Computed values

Compound & Space group & System & Functional & Result & experiment \\
\hline
VHfO4 & Cmmm & point defect Ta_Hf, 1/4 substitution & DFT (PBEsol) & lattice constant a 6.547 Å; lattice constant b 6.555 Å; lattice constant c 3.064 Å; mean distance from the doped site to its 6 nearest neighbours 1.980 Å; change in volume per atom -0.367 % & - \\
cubic BaCl2 & - & - & DFT (PBE) & lattice constant a 7.387 Å; density 3.431 g/cm³; mean distance to the nearest neighbour 3.199 Å; shortest distance between two atoms 3.199 Å & a = 7.34 Å (fluorite); BaCl2 (α, monoclinic): density = 3.856 g/cm³ (297 K) \\